First-principles data

r2SCAN gives gold-197 Mössbauer spectra of AuPtPdFe in #99 a ΔE_Q(Au) of 0.23 mm/s, a V_zz(Au) of 2.15 ×10²¹ V/m² and an Au quadrupolar asymmetry parameter η_Q of 0.00.